Calculated properties

Li4OF2 (R-3m) by DFT (r2SCAN) → B_0 69 GPa
BaAg2MnO6 (P1) by DFT (r2SCAN) (remark: the magnetic order is undecided) → magnetic moment 0.10 μ_B/atom
Nb6WBi(210) (#200) by DFT (r2SCAN) → work function 4.07 eV
SrGe2VO6 (#15) by r2SCAN+U → maximum on-site magnetic moment 2.25 μ_B, μ_0M_s 0.00 T, energy change from FM to the most stable non-FM ordering -31 meV per magnetic atom
Ti2SiS5 (#1) by r2SCAN+rVV10 → maximum on-site magnetic moment 0.22 μ_B, magnitude of the spin polarisation of the Fermi-level density of states 8 %
double perovskite La2FeIrO6, start: r²SCAN by DFT (r2SCAN) → energy gap E_g of the r²SCAN calculation used as input to G₀W₀ 0.90 eV
BaV2O5(OH) (#6) by r2SCAN+U → ΔE_f -2.37 eV atom⁻¹
AgCu2PO4 (#85) by r2SCAN+rVV10 → mass density 5.90 g/cm^3, E_compound − E_competing phases 99 meV atom⁻¹, E_coh 4.58 eV atom⁻¹
Ni6CuGa(111) (#123) by DFT (r2SCAN) → work function 4.59 eV
BiNi3O6 (R-3) by r2SCAN+U+rVV10 → ΔE_f -1.05 eV atom⁻¹
Ca4AuSb3 (C2/m) by DFT (r2SCAN) → mass density 4.89 g/cm^3, E_coh 3.49 eV atom⁻¹
Ni2CuSi2 (#166) by DFT (r2SCAN) → magnetic moment 0.00 μ_B/atom
LiMn2Pd3 (#129) by DFT (r2SCAN) → ΔE_f -0.50 eV atom⁻¹
Hf3VRu8Ge4 (Pm-3m) by DFT (PBEsol) → magnetic moment 0.06 μ_B/atom
BaYZrPdAu (I4mm) by DFT (r2SCAN) → mass density 8.07 g/cm^3, E_compound − E_competing phases 186 meV atom⁻¹, E_coh 4.38 eV atom⁻¹, total DOS at the Fermi energy 0.78 per eV per atom
AgAu5Se3 (#15) by r2SCAN+rVV10 → magnetic moment 0.00 μ_B/atom
NaSc5Ti2VN9 (#156) by DFT (r2SCAN) → ΔE_f -1.84 eV atom⁻¹
Fe2RuO6 (#60) by r2SCAN+U → magnetic moment 0.00 μ_B/atom
Ti3PtP2 (#31) by r2SCAN+rVV10 → ΔE_f -1.14 eV atom⁻¹
LiCa2Cu4FeO8 (#115) by r2SCAN+U, by a search for non-collinear orders → total magnetization from a noncollinear calculation 0.00 μB per formula unit
PtN2O7 (#7) by r2SCAN+rVV10 → mass density 4.32 g/cm^3, E_compound − E_competing phases 40 meV atom⁻¹, E_coh 3.87 eV atom⁻¹
NiIrTaTe2 (#186) by r2SCAN+rVV10 → cell volume per atom 21.2 A^3/atom
FeIr (P4/nmm) by DFT (r2SCAN) → r2SCAN saturation magnetization μ_0M_s 0.00 T
KSrGeNbO6 (#129) by DFT (r2SCAN) → ΔE_f -2.62 eV atom⁻¹